Relaxed structures from a DFT study of interstitial O at the Si core of the Lomer edge dislocation in SiC (F-43m)

They can include metastable forms and reference structures, such as a clean host or a free molecule. Learned potentials proposed many of the starting structures, and made any amorphous part.

The defect in the dipole's cell (C280OSi280, charge -2), relaxed in r2SCAN:
561
Lattice="15.3561 -15.482 -1.5404 15.3562 15.482 1.5401 0 0 12.3218" pbc="T T T"
Si 15.306 -13.818 -0.001
C 16.957 -12.721 -0.001
C 13.909 -12.649 -0.001
Si 15.742 -9.392 0
Si 18.816 -9.432 0.004
Si 12.733 -9.315 -0.001
Si 9.724 -9.204 -0.001
C 14.272 -8.262 0
C 17.306 -8.299 0.002
C 20.416 -8.339 0.007
C 8.184 -8.19 -0.001
C 11.266 -8.204 -0.001
Si 6.65 -5.152 -0.002
Si 9.728 -5.155 -0.001
Si 12.744 -5.071 0
Si 15.745 -4.992 0.001
Si 18.828 -4.949 0.001
Si 21.968 -4.887 0
Si 25.115 -4.888 -0.001
C 8.189 -4.169 -0.002
C 11.205 -4.061 -0.001
C 5.181 -4.045 -0.003
C 14.181 -3.917 0.002
C 17.227 -3.865 0.001
C 20.347 -3.794 0
C 26.743 -3.792 -0.002
C 23.544 -3.696 -0.001
Si 7.06 -1.002 -0.005
Si 9.376 -1.04 0.003
Si 4.171 -0.667 -0.001
Si 12.274 -0.725 0.018
Si 1.115 -0.58 0
Si 15.287 -0.594 0
Si 18.372 -0.522 -0.001
Si 28.724 -0.517 -0.001
Si 21.555 -0.372 0
Si 25.531 -0.369 -0.001
C 10.626 0.287 0.028
C 15.062 -14.903 1.539
Si 14.069 -11.561 1.539
Si 17.118 -11.627 1.54
C 18.752 -10.556 1.54
C 15.659 -10.486 1.54
C 12.672 -10.371 1.539
Si 8.185 -7.177 1.539
Si 11.271 -7.182 1.539
Si 14.289 -7.193 1.54
Si 17.326 -7.188 1.542
Si 20.43 -7.194 1.544
Si 23.541 -7.207 1.54
C 6.639 -6.169 1.539
C 9.732 -6.172 1.539
C 12.779 -6.119 1.54
C 15.791 -6.085 1.542
C 18.867 -6.073 1.543
C 21.988 -6.039 1.541
Si 8.191 -3.164 1.538
Si 5.257 -3 1.536
Si 11.14 -3.022 1.543
Si 14.068 -2.837 1.547
Si 17.112 -2.761 1.541
Si 20.262 -2.667 1.541
Si 26.825 -2.667 1.539
Si 23.54 -2.537 1.539
C 9.618 -2.055 1.543
C 6.779 -2.029 1.532
C 3.927 -1.751 1.539
C 15.488 -1.681 1.541
C 18.576 -1.617 1.54
C 28.522 -1.611 1.539
C 21.781 -1.483 1.54
C 25.312 -1.48 1.539
Si 6.225 1.449 1.534
Si 10.202 1.402 1.52
Si 3.037 1.603 1.539
Si 13.354 1.582 1.535
Si 16.427 1.655 1.538
Si 19.438 1.756 1.539
Si 27.644 1.76 1.539
Si 22.251 2.083 1.54
Si 24.829 2.085 1.539
C 8.153 2.415 1.518
C 11.615 2.647 1.534
C 4.762 2.663 1.539
C 14.774 2.756 1.537
C 17.819 2.832 1.538
C 20.7 3.05 1.54
C 26.382 3.051 1.539
C 23.54 3.323 1.539
Si 9.743 5.932 1.536
Si 12.897 6.032 1.536
Si 15.979 6.084 1.538
Si 18.989 6.165 1.539
Si 21.998 6.278 1.539
C 8.18 7.107 1.539
C 11.291 7.121 1.535
C 14.412 7.176 1.537
C 17.452 7.222 1.539
C 20.458 7.28 1.539
Si 18.997 10.42 1.538
Si 12.902 10.529 1.538
Si 15.994 10.495 1.539
C 14.511 11.623 1.539
C 17.564 11.581 1.539
C 12.483 -1.789 1.554
Si 6.597 5.968 1.551
Si 15.31 -13.817 3.079
C 16.963 -12.721 3.08
C 13.912 -12.649 3.079
Si 15.747 -9.394 3.079
Si 18.827 -9.439 3.08
Si 12.735 -9.316 3.079
Si 9.725 -9.204 3.079
C 20.429 -8.352 3.08
C 14.275 -8.264 3.079
C 17.312 -8.304 3.08
C 8.184 -8.19 3.079
C 11.266 -8.205 3.079
Si 6.648 -5.153 3.079
Si 9.726 -5.156 3.079
Si 12.742 -5.073 3.081
Si 15.743 -4.992 3.082
Si 18.827 -4.948 3.081
Si 21.968 -4.886 3.08
Si 25.116 -4.889 3.079
C 8.186 -4.169 3.079
C 11.202 -4.064 3.082
C 5.179 -4.047 3.078
C 14.178 -3.918 3.084
C 17.224 -3.863 3.081
C 20.346 -3.794 3.08
C 26.744 -3.792 3.079
C 23.544 -3.696 3.079
Si 7.044 -1.025 3.077
Si 9.348 -1.039 3.078
Si 4.176 -0.668 3.079
Si 12.22 -0.688 3.08
Si 1.12 -0.58 3.079
Si 15.267 -0.589 3.079
Si 18.364 -0.521 3.08
Si 28.726 -0.516 3.079
Si 21.553 -0.372 3.08
Si 25.531 -0.369 3.079
C 5.895 0.386 3.078
C 10.497 0.367 3.079
C 2.793 0.52 3.08
C 13.593 0.507 3.078
C 16.676 0.573 3.079
C 19.766 0.673 3.079
C 27.324 0.677 3.08
C 22.724 1.068 3.08
C 24.361 1.069 3.079
Si 8.182 3.577 3.074
Si 4.9 3.769 3.081
Si 11.47 3.758 3.076
Si 14.609 3.849 3.077
Si 17.655 3.917 3.079
Si 20.605 4.099 3.08
Si 26.474 4.102 3.079
Si 23.539 4.288 3.08
C 6.587 4.786 3.079
C 9.775 4.772 3.075
C 12.97 4.918 3.076
C 16.066 4.995 3.078
C 19.052 5.111 3.079
C 22.01 5.272 3.08
C 25.069 5.272 3.079
Si 11.289 8.275 3.078
Si 14.4 8.289 3.078
Si 17.441 8.291 3.079
Si 20.456 8.301 3.079
C 9.74 9.441 3.079
C 12.859 9.404 3.078
C 15.94 9.402 3.079
C 18.953 9.372 3.079
Si 14.629 12.725 3.079
Si 17.688 12.666 3.079
C 16.261 13.814 3.079
C 15.062 -14.903 4.62
Si 14.069 -11.561 4.62
Si 17.118 -11.627 4.62
C 18.752 -10.557 4.62
C 15.659 -10.487 4.62
C 12.672 -10.371 4.619
Si 8.184 -7.178 4.62
Si 11.27 -7.183 4.619
Si 14.289 -7.195 4.619
Si 17.327 -7.189 4.618
Si 20.43 -7.194 4.616
Si 23.541 -7.207 4.618
C 6.638 -6.169 4.62
C 9.731 -6.173 4.619
C 12.779 -6.121 4.619
C 15.792 -6.087 4.619
C 18.867 -6.073 4.618
C 21.988 -6.039 4.619
Si 8.189 -3.166 4.62
Si 5.253 -3.005 4.62
Si 11.133 -3.018 4.619
Si 14.056 -2.828 4.619
Si 17.107 -2.759 4.62
Si 20.26 -2.666 4.62
Si 26.825 -2.667 4.619
Si 23.539 -2.537 4.62
C 6.775 -2.036 4.62
C 9.611 -2.049 4.619
C 3.928 -1.751 4.62
C 12.459 -1.768 4.619
C 15.478 -1.676 4.619
C 18.571 -1.615 4.62
C 28.523 -1.61 4.619
C 21.779 -1.483 4.62
C 25.312 -1.48 4.619
Si 6.233 1.443 4.62
Si 10.158 1.426 4.619
Si 3.044 1.603 4.62
Si 13.338 1.59 4.618
Si 16.421 1.657 4.619
Si 19.436 1.756 4.62
Si 27.646 1.76 4.619
Si 22.25 2.083 4.62
Si 24.829 2.085 4.619
C 8.177 2.408 4.619
C 4.773 2.659 4.62
C 11.603 2.651 4.617
C 14.767 2.756 4.618
C 17.816 2.832 4.619
C 20.699 3.049 4.62
C 26.383 3.051 4.619
C 23.54 3.323 4.62
Si 6.618 5.944 4.62
Si 9.75 5.934 4.619
Si 12.899 6.033 4.618
Si 15.979 6.084 4.618
Si 18.989 6.164 4.619
Si 21.998 6.278 4.62
C 8.186 7.105 4.619
C 11.295 7.123 4.618
C 14.413 7.177 4.618
C 17.452 7.222 4.619
C 20.458 7.28 4.62
Si 18.996 10.419 4.619
Si 12.902 10.528 4.619
Si 15.994 10.494 4.619
C 14.511 11.623 4.619
C 17.564 11.581 4.62
Si 15.306 -13.818 6.16
C 16.957 -12.721 6.16
C 13.909 -12.649 6.16
Si 15.742 -9.393 6.159
Si 18.816 -9.433 6.156
Si 12.733 -9.316 6.159
Si 9.724 -9.204 6.16
C 14.272 -8.263 6.159
C 17.306 -8.3 6.158
C 20.416 -8.339 6.153
C 8.183 -8.19 6.16
C 11.265 -8.204 6.159
Si 6.648 -5.153 6.16
Si 9.726 -5.156 6.159
Si 12.742 -5.073 6.157
Si 15.744 -4.993 6.157
Si 18.827 -4.949 6.159
Si 21.967 -4.886 6.159
Si 25.115 -4.888 6.159
C 8.186 -4.17 6.16
C 11.202 -4.064 6.156
C 5.179 -4.047 6.162
C 14.179 -3.918 6.154
C 17.224 -3.864 6.158
C 20.345 -3.794 6.16
C 26.743 -3.792 6.159
C 23.543 -3.697 6.159
Si 7.045 -1.025 6.163
Si 9.348 -1.04 6.16
Si 4.176 -0.668 6.161
Si 12.221 -0.688 6.157
Si 1.12 -0.58 6.16
Si 15.267 -0.589 6.16
Si 18.364 -0.521 6.16
Si 28.726 -0.516 6.16
Si 21.553 -0.372 6.16
Si 25.531 -0.369 6.16
C 5.895 0.386 6.163
C 10.498 0.367 6.158
C 2.793 0.52 6.161
C 13.594 0.507 6.158
C 16.676 0.573 6.159
C 19.766 0.673 6.159
C 27.324 0.676 6.16
C 22.724 1.068 6.16
C 24.361 1.069 6.16
Si 8.182 3.577 6.165
Si 4.9 3.769 6.16
Si 11.47 3.758 6.159
Si 14.609 3.849 6.159
Si 17.655 3.917 6.159
Si 20.605 4.1 6.16
Si 26.474 4.102 6.159
Si 23.539 4.288 6.16
C 6.587 4.786 6.161
C 9.775 4.772 6.161
C 12.97 4.918 6.159
C 16.066 4.995 6.158
C 19.052 5.111 6.16
C 22.01 5.272 6.16
C 25.069 5.272 6.16
Si 11.289 8.275 6.159
Si 14.4 8.289 6.159
Si 17.441 8.291 6.159
Si 20.456 8.301 6.16
C 9.74 9.441 6.159
C 12.858 9.404 6.159
C 15.94 9.402 6.159
C 18.953 9.372 6.16
Si 14.629 12.725 6.159
Si 17.688 12.667 6.16
C 16.262 13.815 6.16
C 15.056 -14.904 7.7
Si 14.063 -11.561 7.7
Si 17.102 -11.625 7.7
C 15.648 -10.483 7.7
C 18.728 -10.544 7.697
C 12.668 -10.37 7.7
Si 8.184 -7.177 7.7
Si 11.27 -7.182 7.7
Si 14.288 -7.193 7.699
Si 17.324 -7.188 7.699
Si 20.426 -7.191 7.698
Si 23.537 -7.205 7.699
C 6.638 -6.169 7.701
C 9.732 -6.171 7.7
C 12.778 -6.118 7.699
C 15.79 -6.084 7.698
C 18.865 -6.073 7.699
C 21.985 -6.038 7.699
Si 8.192 -3.164 7.701
Si 5.257 -3 7.704
Si 11.14 -3.023 7.695
Si 14.069 -2.838 7.692
Si 17.112 -2.762 7.699
Si 20.262 -2.667 7.701
Si 26.825 -2.667 7.699
Si 23.539 -2.537 7.7
C 9.618 -2.055 7.695
C 6.779 -2.029 7.708
C 3.928 -1.75 7.701
C 12.484 -1.79 7.683
C 15.488 -1.681 7.697
C 18.576 -1.617 7.7
C 28.522 -1.611 7.699
C 21.781 -1.483 7.7
C 25.311 -1.48 7.7
Si 6.225 1.449 7.707
Si 10.202 1.402 7.716
Si 3.037 1.602 7.701
Si 13.354 1.582 7.702
Si 16.427 1.655 7.7
Si 19.438 1.756 7.7
Si 27.644 1.76 7.7
Si 22.251 2.083 7.701
Si 24.829 2.085 7.7
C 8.154 2.415 7.72
C 11.616 2.647 7.7
C 4.762 2.663 7.702
C 14.774 2.756 7.699
C 17.819 2.832 7.699
C 20.7 3.05 7.701
C 26.382 3.051 7.7
C 23.54 3.323 7.7
Si 9.743 5.932 7.701
Si 6.596 5.968 7.689
Si 12.897 6.032 7.7
Si 15.979 6.085 7.699
Si 18.989 6.165 7.7
Si 21.998 6.278 7.7
C 8.179 7.107 7.699
C 11.291 7.121 7.701
C 14.412 7.177 7.699
C 17.452 7.222 7.7
C 20.458 7.28 7.7
Si 18.996 10.419 7.701
Si 12.902 10.529 7.699
Si 15.994 10.495 7.7
C 14.511 11.623 7.7
C 17.564 11.581 7.7
Si 15.293 -13.816 9.24
C 16.928 -12.719 9.241
C 13.899 -12.649 9.24
Si 15.739 -9.392 9.24
Si 18.811 -9.431 9.241
Si 12.732 -9.315 9.24
Si 9.724 -9.204 9.24
C 14.27 -8.261 9.24
C 17.302 -8.298 9.241
C 20.411 -8.338 9.24
C 8.183 -8.19 9.241
C 11.265 -8.203 9.24
Si 6.65 -5.152 9.241
Si 9.728 -5.155 9.24
Si 12.744 -5.071 9.239
Si 15.745 -4.993 9.239
Si 18.828 -4.949 9.241
Si 21.967 -4.887 9.24
Si 25.114 -4.888 9.24
C 8.189 -4.169 9.241
C 11.205 -4.061 9.239
C 5.181 -4.045 9.243
C 14.181 -3.918 9.237
C 17.227 -3.865 9.24
C 20.346 -3.795 9.24
C 26.743 -3.792 9.239
C 23.543 -3.697 9.24
Si 7.06 -1.002 9.245
Si 9.376 -1.04 9.235
Si 4.171 -0.667 9.241
Si 12.274 -0.725 9.218
Si 1.115 -0.58 9.24
Si 15.287 -0.595 9.238
Si 18.372 -0.523 9.24
Si 28.724 -0.517 9.24
Si 21.555 -0.372 9.241
Si 25.531 -0.369 9.24
C 10.626 0.287 9.208
C 5.879 0.393 9.248
C 2.783 0.519 9.242
C 13.631 0.492 9.235
C 16.693 0.569 9.239
C 19.773 0.672 9.239
C 27.321 0.676 9.24
C 22.725 1.068 9.241
C 24.361 1.07 9.24
Si 8.079 3.651 9.208
Si 11.47 3.743 9.242
Si 4.859 3.781 9.236
Si 14.612 3.847 9.239
Si 17.657 3.917 9.24
Si 20.605 4.1 9.241
Si 26.471 4.102 9.24
Si 23.538 4.288 9.241
C 6.533 4.832 9.228
C 9.752 4.762 9.249
C 12.965 4.915 9.24
C 16.067 4.995 9.239
C 19.052 5.112 9.24
C 22.01 5.273 9.241
C 25.068 5.273 9.24
Si 11.288 8.276 9.24
Si 14.399 8.289 9.239
Si 17.441 8.291 9.24
Si 20.456 8.301 9.241
C 9.738 9.442 9.24
C 12.858 9.404 9.239
C 15.939 9.402 9.24
C 18.953 9.372 9.241
Si 14.629 12.725 9.24
Si 17.688 12.667 9.24
C 16.261 13.815 9.24
C 15.056 -14.904 10.781
Si 14.063 -11.561 10.78
Si 17.102 -11.625 10.782
C 15.648 -10.483 10.782
C 18.728 -10.544 10.785
C 12.668 -10.37 10.781
Si 8.185 -7.177 10.781
Si 11.271 -7.182 10.78
Si 14.288 -7.193 10.781
Si 17.324 -7.188 10.782
Si 20.427 -7.191 10.784
Si 23.537 -7.205 10.781
C 6.639 -6.169 10.781
C 9.733 -6.171 10.78
C 12.779 -6.118 10.78
C 15.79 -6.084 10.781
C 18.865 -6.072 10.783
C 21.986 -6.038 10.782
Si 8.195 -3.162 10.781
Si 5.261 -2.996 10.781
Si 11.145 -3.018 10.78
Si 14.072 -2.838 10.78
Si 17.115 -2.763 10.781
Si 20.264 -2.667 10.782
Si 26.825 -2.667 10.78
Si 23.54 -2.537 10.781
C 9.62 -2.05 10.78
C 6.787 -2.024 10.781
C 3.928 -1.75 10.781
C 12.489 -1.786 10.78
C 15.494 -1.683 10.78
C 18.58 -1.618 10.781
C 28.521 -1.611 10.78
C 21.782 -1.484 10.781
C 25.312 -1.48 10.78
Si 10.434 1.258 10.779
Si 6.09 1.497 10.781
Si 2.999 1.61 10.781
O 8.822 1.56 10.779
Si 13.397 1.571 10.779
Si 16.441 1.654 10.78
Si 19.443 1.756 10.78
Si 27.639 1.76 10.78
Si 22.252 2.083 10.781
Si 24.828 2.086 10.78
C 7.797 2.573 10.78
C 11.672 2.628 10.778
C 4.667 2.682 10.781
C 14.796 2.754 10.779
C 17.827 2.832 10.779
C 20.703 3.05 10.781
C 26.379 3.051 10.78
C 23.54 3.323 10.781
Si 9.736 5.935 10.78
Si 6.591 5.973 10.781
Si 12.894 6.032 10.779
Si 15.978 6.085 10.779
Si 18.989 6.165 10.781
Si 21.998 6.278 10.781
C 8.174 7.11 10.78
C 11.289 7.121 10.779
C 14.411 7.176 10.779
C 17.451 7.222 10.78
C 20.458 7.28 10.781
Si 18.997 10.42 10.782
Si 12.902 10.529 10.78
Si 15.994 10.495 10.78
C 14.511 11.623 10.78
C 17.564 11.581 10.781
C 5.879 0.393 12.315
C 2.783 0.519 12.321
C 13.63 0.492 12.322
C 16.693 0.57 12.32
C 19.773 0.672 12.32
C 27.321 0.676 12.321
C 22.725 1.068 12.321
C 24.362 1.07 12.321
Si 11.47 3.743 12.315
Si 4.859 3.781 12.327
Si 14.612 3.848 12.319
Si 17.657 3.917 12.32
Si 20.606 4.1 12.321
Si 26.471 4.102 12.32
Si 23.538 4.288 12.321
C 6.533 4.832 12.334
C 9.752 4.763 12.31
C 12.965 4.915 12.317
C 16.067 4.995 12.319
C 19.052 5.111 12.321
C 22.01 5.273 12.321
C 25.068 5.273 12.321
Si 11.287 8.276 12.319
Si 14.399 8.289 12.319
Si 17.441 8.291 12.32
Si 20.456 8.301 12.321
C 9.739 9.442 12.32
C 12.858 9.404 12.319
C 15.939 9.402 12.32
C 18.953 9.371 12.321
Si 14.629 12.725 12.32
Si 17.688 12.667 12.321
C 16.261 13.814 12.321
Si 8.08 3.652 12.353
